According to r2SCAN+SOC + Boltzmann transport with a constant mean free path, CaCdPb (P-62m) (r2SCAN structure) (remark: the same calculation in r2SCAN missed its lab check) has an apparent carrier concentration from the magnitude of the mean Hall coefficient at 295 K of 0.338 ×10²² cm⁻³ and a μ_Hall/ℓ (T = 295 K, MFP ℓ in nm) of 3.30 cm2/V·s.